r²SCAN run on In2Ga2NSb3 in #156 finished: lowest zone-center optical phonon frequency (negative if imaginary) = 28.86 cm^-1
r²SCAN run on chalcostibite CuSbS2, -1.6% (001) biaxial strain finished: lowest zone-center optical phonon frequency (negative if imaginary) = 34.58 cm^-1
HSE run on Ba3Sr3P3ICl2 in Cm, -3.6% biaxial strain in the (001) plane finished: lowest zone-center optical phonon frequency (negative if imaginary) = 57.89 cm^-1
PET-MAD-S 1.6 (machine-learned potential) run on V2AgCu in #99 finished: lowest zone-center optical phonon frequency (negative if imaginary) = 146.1 cm^-1
GGA-PBEsol run on CaZnGe in #129 finished: lowest zone-center optical phonon frequency (negative if imaginary) = 84.97 cm^-1
r²SCAN run on brownmillerite Sr2In2O5 in #46, -1.2% (100) biaxial strain finished: lowest zone-center optical phonon frequency (negative if imaginary) = 65.11 cm^-1, orientationally averaged electronic relative permittivity ε_r,∞ = 3.852, n_∞ (orientational average) = 1.962
r2SCAN+D3(BJ) run on Na2AgAsSe4 in #82 finished: lowest zone-center optical phonon frequency (negative if imaginary) = 13.49 cm^-1
r²SCAN run on CdPb3Se3Te in #160 finished: lowest zone-center optical phonon frequency (negative if imaginary) = 35.34 cm^-1